a-InGaZnO4 (low density, 5.53 g/cc), Ga atom (bonded to 4 O at 1.82 to 1.91 Å), defect-free, quenched sample 2 by r2SCAN with semicore states (remark: such values missed their lab check; a learned potential made the glass) → ⁷¹Ga QCC (C_Q) -18.5 MHz